First-principles data

| Compound | System | Theory | Remark | Stretched O-H bond length in the TS geometry (bond breaking) [Å] | ν‡ (magnitude of the imaginary frequency, fixed slab) [cm^-1] | Total net Bader charge of the adsorbed species in the TS geometry [e] | ZPE correction to E_a,fwd [eV] |
|---|---|---|---|---|---|---|---|
| reaction OH* → H* + O* on Si-terminated tetragonal MoSi2(112) precovered with 14.5 O per nm² | 1.24 nm² cell | rev-vdW-DF2 | the layer has a lower arrangement that the search missed; the surface itself rearranges; counts from the reactant's rearranged layer; the top may be too high, as its layer is in a higher form than the reactant's; may include a further rebuilding of the surface | 1.29 | 1377 | -1.22 | -0.16 |
| loss of one H atom from adsorbed RuO3(OH) to the Ru(10-11) surface, leaving RuO4* and H* | - | rev-vdW-DF2 | the barrier may be far too high, as the path may not begin at the reactant's lowest pose | 1.45 | 1237 | -2.24 | -0.23 |